Computed values

We ran optB88-vdW//r2SCAN+rVV10 on bis(cyclopentadienyl)ruthenium adsorbed on β-Si3N4(0001) surface with OH and NH densities of 6.0 and 6.0 nm⁻², respectively (1.50 nm² cell) (remark: not checked against measurements; the slab has a lower form) and found that its E_ads of the molecule (negative = bound) is -0.76 eV.

We ran HSE06 on r2SCAN geometries on a Zn atom (bonded to 4 O; 1.67 Å from the defect) at an O vacancy (charge 0; the missing O was bonded to 1 In, 1 Ga and 2 Zn; nearest metals Zn at 1.7 Å, Zn at 1.7 Å, Ga at 1.7 Å, In at 2.4 Å and In at 3.4 Å) in a-InGaZnO4 model prepared by cooling at 270 K/ps (remark: such values missed their lab check; a learned potential made the glass; includes a lasting rearrangement of the glass) and found that its ⁶⁷Zn quadrupole coupling constant (C_Q) is -21.6 MHz.

We ran LC-ωPBE-D3(BJ)/SMD//B3LYP-D4 with no outer waters on the aqueous conversion of [FeF4(H2O)2]⁻ (octahedral, sextet) to [FeF4]⁻ (tetrahedral, sextet) (balanced by liquid water) (remark: not checked against measurements) and found that its standard free energy change ΔG° at 25 °C is -17.3 kJ mol⁻¹.

When L12 SnNi3 in Pm-3m, cubic (r2SCAN structure) is calculated with r2SCAN + Boltzmann transport with a constant mean free path (remark: this method missed its lab check; the mean Hall coefficient's sign depends on the scattering that is assumed; the bands' parts of the mean Hall coefficient nearly cancel, so unequal scattering could change even its sign), the ordinary low-field Hall coefficient RH at 295 K (negative for electrons) is 3.21 ×10⁻¹⁰ m³/C.

When an extra Li atom in densified amorphous SiO2 (mean over cells' lowest sites) is calculated with DD-PBE0 on r2SCAN geometries (remark: not checked against measurements; the glass is a bond-switching model; charge or spin leaves the guest in some cells), the donor level (+/0) above Ev is 7.96 eV.

We ran r2SCAN+rVV10 on the reaction OH* + Si(OH)(OtBu)3 → C12H27O4Si* + H2O (Si(OH)(OtBu)3 = tris(tert-butoxy)(hydroxy)silane) on methylated amorphous SiO2 (a model of SiOCH), with 2.8 Si-CH3 and 1.4 OH per nm² (1.45 nm² cell) (remark: one patch of a glass that a learned potential made; the slab may have a lower form) and found that its dTS(H–O) of the bond formed in the reaction is 1.15 Å, its dTS(Si–O) of the bond formed in the reaction is 1.87 Å, its dTS(O–H) of the bond cleaved in the reaction is 1.28 Å, its dTS(Si–O) of the bond cleaved in the reaction is 1.81 Å and its minimum possible magnitude of the transition state's imaginary frequency is 959 cm^-1.

When an ordered monolayer of the thiol C12H23F3S (R-SH → RS* + ½ H2, R = 12,12,12-trifluorododecyl) on bare Ru(0001) substrate (3.17 molecules per nm², 1 per cell) is calculated with BEEF-vdW on rev-vdW-DF2 geometries (remark: not checked against measurements), the per-molecule reaction energy ΔEr (from the uncoated surface and gaseous reactant, ΔEr < 0 favorable) is -2.49 eV and the bare-substrate work function is 5.23 eV.

When CsCl-type RuAl(110) with 8.0 F atoms/nm², randomly deposited and annealed (mean of 2 samples, 101 Å² surface cell) is calculated with r2SCAN meta-GGA, the average Al–F bond length between deposited atoms and the substrate is 1.75 Å and the average Ru–F bond length between deposited atoms and the substrate is 2.29 Å.